With PBEsol, we obtain for a neutral Pd-on-Y antisite (site 1 of 2) in Y3RhPd2InSn2 (Cm) (27-atom cell) a DOS within ~0.4 eV of EF of 0.559 states/eV per atom.
With vdW-DF-cx, we obtain for substitutional cadmium on the magnesium site in AlRh₂Mg₂ (P4/mbm) (1 of 12 replaced) a DOS within ~0.4 eV of EF of 0.274 states/eV per atom.
Calculations on a neutral niobium-on-platinum antisite (next to 12 Pt) in Pt₇Nb (C2/m) (32-atom host supercell) with OFR2 yield a DOS within ~0.4 eV of EF of 0.715 states/eV per atom.
With GAM, we obtain for substitutional aluminum on the platinum site (site 1 of 3) in Ag₃Pt₅ (Cm) (1 of 20 replaced) a DOS within ~0.4 eV of EF of 0.703 states/eV per atom.
Calculations on substitutional gold on the chromium site in L12 Pt₃Cr (with 12.5% gold) with v2-sregTM yield a DOS within ~0.4 eV of EF of 1.042 states/eV per atom, a spin polarization around the Fermi energy of 47.38 %, a net spin magnetization integrated over the cell of 18.63 μ_B and a largest single-site spin moment (m_max) of 2.851 μ_B.
Calculations on HfZr6In (P4/mmm) with SG4 yield a DOS within ~0.4 eV of EF of 1.238 states/eV per atom.
With HSE06, we obtain for a neutral Pt-on-Sn antisite in Ta6PtSn (Pm-3) (32-atom cell) a DOS within ~0.4 eV of EF of 0.736 states/eV per atom.
With PBEsol, we obtain for substitutional lead on the niobium site (5-fold site) in γ-Nb₄N₃ (1 of 20 replaced) a DOS within ~0.4 eV of EF of 0.417 states/eV per atom.